DFT results

Within ωB97X-D3(BJ), the complex of WCl<sub>4</sub>I with AlClI<sub>2</sub> formed when WCl<sub>5</sub> and AlI<sub>3</sub> exchange ligands in the gas phase (multiplicity = 2) is found to have a Al-Cl distance (bond that the reaction forms) of 2.24 Å and a Al-Cl Mayer bond order (bond that the reaction forms) of 0.73.
Within ωB97X-D3(BJ), the reactant adduct in the vapor-phase ligand-exchange step SnCl<sub>2</sub> + Al(CH<sub>3</sub>)<sub>3</sub> → Sn(CH<sub>3</sub>)Cl + Al(CH<sub>3</sub>)<sub>2</sub>Cl (spin singlet) is found to have a Al-Cl distance (bond that the reaction forms) of 4.36 Å and a Al-Cl Mayer bond order (bond that the reaction forms) of 0.00.
the product complex of the gas-phase ligand exchange WOCl4 + Al(N(CH3)2)3 → WO(N(CH3)2)Cl3 + Al(N(CH3)2)2Cl (spin singlet) was studied in ωB97X-D3(BJ), where its Al-Cl distance (bond that the reaction forms) equals 2.23 Å and its Al-Cl Mayer bond order (bond that the reaction forms) equals 0.75.
Within ωB97X-D3(BJ), the gas-phase proton-transfer reaction Al(CH<sub>3</sub>)<sub>2</sub>Cl + HI → Al(CH<sub>3</sub>)<sub>2</sub>I + HCl is found to have a Al-Cl distance (reacting bond in the first reactant) of 2.11 Å, a Al-Cl Mayer bond order (reacting bond in the first reactant) of 1.14, a Hirshfeld charge on the Al in the first reactant of 0.58 e, a H-I distance (reacting bond in the second reactant) of 1.61 Å and a H-I Mayer bond order (reacting bond in the second reactant) of 0.99.
gaseous AlCl(OiPr) (name: chloro(isopropoxo)aluminium) was studied in ωB97X-D3(BJ), where its Al-Cl distance equals 2.119 Å, its Al-O distance equals 1.679 Å and its Cl-Al-O angle equals 121 degrees.
the reactant adduct in the vapor-phase ligand-exchange step Al(CH<sub>3</sub>)<sub>2</sub>Cl + Al(C<sub>2</sub>H<sub>5</sub>)<sub>3</sub> → Al(C<sub>2</sub>H<sub>5</sub>)(CH<sub>3</sub>)<sub>2</sub> + Al(C<sub>2</sub>H<sub>5</sub>)<sub>2</sub>Cl (spin singlet) was studied in ωB97X-D3(BJ), where its Al-Cl distance (bond that the reaction forms) equals 3.71 Å and its Al-Cl Mayer bond order (bond that the reaction forms) equals 0.00.
Within ωB97X-D3(BJ), the reactant complex of the gas-phase ligand exchange VOCl3 + AlH3 → VH(O)Cl2 + AlH2Cl (singlet) is found to have a Al-Cl distance (bond that the reaction forms) of 3.57 Å and a Al-Cl Mayer bond order (bond that the reaction forms) of 0.00.
the TS of the ligand exchange SnCl<sub>4</sub>(g) + Al(CH<sub>3</sub>)<sub>3</sub>(g) → Sn(CH<sub>3</sub>)Cl<sub>3</sub>(g) + Al(CH<sub>3</sub>)<sub>2</sub>Cl(g) (on the singlet surface) was studied in ωB97X-D3(BJ), where its Al-Cl distance (forming bond) equals 2.49 Å and its Al-Cl Mayer bond order (forming bond) equals 0.35.
gaseous AlCl2Br (name: bromodichloroaluminium) was studied in ωB97X-D3(BJ), where its Al-Cl distance (center to ligand) equals 2.067 Å, its Al-Br distance equals 2.217 Å, its Br-Al-Cl angle equals 120 degrees and its Cl-Al-Cl angle equals 120 degrees.
gaseous AlCl2(OMe)⁻ (doublet, anion of: dichloro(methoxo)aluminium) was studied in ωB97X-D3(BJ), where its Al-Cl distance (center to ligand) equals 2.214 Å, its Al-O distance equals 1.746 Å, its Cl-Al-Cl angle equals 106 degrees and its Cl-Al-O angle equals 108 degrees.
the protonolysis reaction AlCl3 + (CH3)2NNH2 → Al(CH3N(CH3)NH)Cl2 + HCl in the gas phase was studied in ωB97X-D3(BJ), where its Al-Cl distance (reacting bond in the first reactant) equals 2.07 Å, its Al-Cl Mayer bond order (reacting bond in the first reactant) equals 1.27, its Hirshfeld charge on the Al in the first reactant equals 0.54 e, its H-N distance (reacting bond in the second reactant) equals 1.01 Å and its H-N Mayer bond order (reacting bond in the second reactant) equals 0.99.
Within ωB97X-D3(BJ), the complex of TaH(CH<sub>3</sub>)<sub>3</sub>Cl with AlH<sub>2</sub>Cl formed when Ta(CH<sub>3</sub>)<sub>3</sub>Cl<sub>2</sub> and AlH<sub>3</sub> exchange ligands in the gas phase (spin singlet) is found to have a Al-Cl distance (bond that the reaction forms) of 2.11 Å and a Al-Cl Mayer bond order (bond that the reaction forms) of 1.12.
Within ωB97X-D3(BJ), the product complex (PC) for the ligand exchange AlCl3(g) + Zn(C2H5)2(g) → Al(C2H5)Cl2(g) + Zn(C2H5)Cl(g) (S = 0) is found to have a Al-Cl distance (bond that the reaction breaks) of 2.27 Å, a Al-Cl Mayer bond order (bond that the reaction breaks) of 0.66, a Zn-C distance (bond that the reaction breaks) of 4.46 Å, a Zn-C Mayer bond order (bond that the reaction breaks) of 0.00, a Al-C distance (bond that the reaction forms) of 1.93 Å and a Al-C Mayer bond order (bond that the reaction forms) of 1.07.
Within PBE0-D3(BJ), gaseous AlCl3(PH3) is found to have a Al-Cl distance (centre to ligand) of 2.105 Å, a Al-P distance (centre to ligand) of 2.474 Å, an intrinsic atomic orbital charge on the central Al of 0.86 e and a Bader charge on the central Al of 2.40 e.
Within ωB97X-D3(BJ), the transition state of the gas-phase ligand exchange TiCl4 + Al(C2H5)3 → Ti(C2H5)Cl3 + Al(C2H5)2Cl (singlet path, step 2 of 2) is found to have a Al-Cl distance (bond that the reaction forms) of 2.16 Å and a Al-Cl Mayer bond order (bond that the reaction forms) of 0.92.
Within ωB97X-D3(BJ), an intermediate of the gas-phase ligand exchange SnCl2 + Al(CH3)3 → Sn(CH3)Cl + Al(CH3)2Cl (singlet, with both the old and the new bonds) is found to have a Al-Cl distance (bond that the reaction forms) of 2.30 Å and a Al-Cl Mayer bond order (bond that the reaction forms) of 0.61.
the protonolysis reaction AlCl3 + CH3CH(CH3)OH → Al(CH3CH(CH3)O)Cl2 + HCl in the gas phase was studied in ωB97X-D3(BJ), where its Al-Cl distance (reacting bond in the first reactant) equals 2.07 Å, its Al-Cl Mayer bond order (reacting bond in the first reactant) equals 1.27, its Hirshfeld charge on the Al in the first reactant equals 0.54 e, its H-O distance (reacting bond in the second reactant) equals 0.96 Å and its H-O Mayer bond order (reacting bond in the second reactant) equals 0.98.